Crystal; Space group; System; Theory; Remark; Result
ZrVO4; P2/c; neutral Cu interstitial, 24-atom cell; N12; -; "total spin moment ms of the cell 5 μ_B; maximum site-projected spin moment 1.416 μ_B"
CsSc2F7; Cmmm; neutral F vacancy (site 3 of 3), 30-atom cell; HSE06 hybrid DFT; -; total spin moment ms of the cell 1 μ_B
GaAl7P4As4; P1; neutral P vacancy (site 4 of 4), 32-atom cell; Hartree-Fock; doubtful: a missing or small moment may come from starting with too little spin, or none; "total spin moment ms of the cell 0.000 μ_B; maximum site-projected spin moment 0.000 μ_B"
In₄NAs₃; P2₁, monoclinic; tin substituting for indium (SnIn) (site 2 of 4), on 1 of 16 sublattice sites; r²SCAN+rVV10; -; "total spin moment ms of the cell 0.930 μ_B; maximum site-projected spin moment 0.132 μ_B"